Computed values

cubic Mo2Fe3Si (211) surface (space group P4332); r²SCAN; surface energy: 2.82 J/m²
monoclinic Ni4Si3B (010) surface (space group Pm), no spin; r²SCAN; surface energy: 1.76 J/m²
NbOBr2F (space group Imm2), (110) surface; r2SCAN+rVV10; surface energy: 0.22 J/m²
tetragonal Mn6AlSb (001) surface (space group P4/mmm); r²SCAN; surface energy: 1.10 J/m²
trigonal Ca2TeBr2 (0001) surface (space group P-3m1); r2SCAN+rVV10; surface energy: 0.09 J/m²
monoclinic Mo3B4O15 (010) surface (space group Pm); r²SCAN; surface energy: 0.44 J/m²
tetragonal InVO4 (100) surface (space group I41/amd); r²SCAN; surface energy: 0.58 J/m²
rhombohedral MgScAlO4 (10-11) surface (space group R3m); r²SCAN; surface energy: 1.32 J/m²